Calculated properties

| compound | symmetry | case | theory | remark | energy of substitution [eV] |
|---|---|---|---|---|---|
| Ga5Al3Te3Se5 | P3m1 | P substituting for Se (site 5 of 5), 1 in 15 | MS0 | doubtful: it includes the strain energy of another functional's geometry | 1.58 |
| HfZrN | P3m1 | F replacing N, 1 in 9 | SevenNet-0 (machine-learned potential) | - | 0.58 |
| Mg2Ag2In | P4/mbm | Sn substituting for In, 1 in 6 | PET-OMAD-S (machine-learned potential) | - | -0.04 |
| Ti3Cu2Al | P4/mmm | Pt replacing Cu, 1 in 8 | DFT-LDA | doubtful: it includes the strain energy of another functional's geometry | -1.75 |
| β′-LiNiPO4 | - | Sb replacing P, 1 in 6 | DFT (PBEsol) | doubtful: two programs disagree under PBEsol | 5.17 |
| MgH6Cu3O6Cl2 | P-3m1 | P replacing O, 1 in 18 | DFT (PBEsol) | doubtful | 3.87 |
| Ca2CuO3 | Immm | Mg replacing Cu, 1 in 5 | DFT-LDA | doubtful: it includes the strain energy of another functional's geometry | -2.28 |
| W2Mo7Pt3 | Pm | Hf substituting for Mo (site 3 of 4), 1 in 14 | rVV10 | doubtful: it includes the strain energy of another functional's geometry | -0.53 |
| RbSnSe2S | P-1 | P replacing Se (5-fold site), 1 in 12 | DFT-LDA | doubtful: it includes the strain energy of another functional's geometry | 1.11 |
| NiVO4 | Imma | Ti replacing vanadium, 1 in 6 | optPBE-vdW | doubtful: it includes the strain energy of another functional's geometry | -0.82 |
| 1T'-TaTe2 | - | Hf replacing Ta (site 1 of 2), 1 in 9 | rev-vdW-DF2 | - | -1.21 |
| chalcopyrite ZnSiAs2 | I-42d | Ir substituting for Si, 1 in 8 | AM05 | doubtful: it includes the strain energy of another functional's geometry | 1.63 |
| SnTe2 | Pa-3 | Sb replacing Te, 1 in 16 | HSE06 hybrid DFT | doubtful: it includes the strain energy of another functional's geometry | 0.21 |
| CuRh2O4 | Fd-3m | F replacing O, 1 in 16 | vdW-DF | doubtful: it includes the strain energy of another functional's geometry | -0.62 |
| LiGaPb2O6 | P-31m | V substituting for Pb, 1 in 6 | r2SCAN meta-GGA | doubtful: it includes the strain energy of another functional's geometry | -4.73 |
| HfPt2NiSi4 | Pm | Ag replacing Pt (9-fold site), 1 in 8 | r2SCAN meta-GGA | - | 1.99 |
| CsHS2O7 | P-1 | P replacing O (site 7 of 7), 1 in 28 | MACE-MPA-0 (machine-learned potential) | - | 3.96 |
| Al4CO4 | Cmc21 | S substituting for C, 1 in 4 | WC | doubtful: it includes the strain energy of another functional's geometry | 2.44 |
| Zr6CuTe2 | P31m | Se replacing Te, 1 in 12 | r2SCAN meta-GGA | - | -0.49 |
| CdZn2Te3 | Cc | Hg replacing Cd, 1 in 6 | DFT (PBEsol) | - | 0.48 |
| Ge2Si3 | I-4m2 | Sn replacing Si (site 2 of 3), 1 in 18 | HSE06 hybrid DFT | doubtful: it includes the strain energy of another functional's geometry | 0.48 |
| MoVSn2S8 | P3m1 | Br substituting for S (site 2 of 8), 1 in 32 | SevenNet-l3i5 (machine-learned potential) | doubtful: it includes the strain energy of another functional's geometry | -0.39 |
| Sc5As2Se2 | Cmce | vanadium replacing Sc (next to 4 As and 2 Se), 1 in 20 | PET-OMAD-S (machine-learned potential) | - | 1.23 |
| BaHfN2 | P4/nmm | In replacing Hf, 1 in 8 | r²SCAN+rVV10 | - | 5.99 |
| Lu3TlC | Pm-3m | Cl replacing C, 1 in 8 | r2SCAN meta-GGA | - | 0.29 |
| chalcopyrite MgSiAs2 | - | Y replacing Mg, 1 in 16 | SevenNet-l3i5 (machine-learned potential) | - | -0.55 |
| BaBr2F8 | I-4 | O replacing F (site 2 of 4), 1 in 32 | DFT (PBEsol) | - | 2.23 |
| Al2NP | P3m1 | Sn replacing P (site 2 of 2), 1 in 8 | MACE-MPA-0 (machine-learned potential) | - | 2.68 |
| Pb2CdSeTe2 | P-3m1 | Bi replacing Te, 1 in 8 | r²SCAN-L | doubtful: it includes the strain energy of another functional's geometry | 1.76 |
| ZrTiSi | P31m | Ge replacing Si (next to 6 Ti and 3 Zr), 1 in 9 | DFT-LDA | doubtful: it includes the strain energy of another functional's geometry | 0.21 |
| Fe2Al3Si | Fd-3m | As replacing Al, 1 in 12 | HSE06 hybrid DFT | - | 0.83 |
| Cs2CaCd2Te4 | P-1 | Sr replacing Cs, 1 in 8 | HSE06 hybrid DFT | doubtful | 0.86 |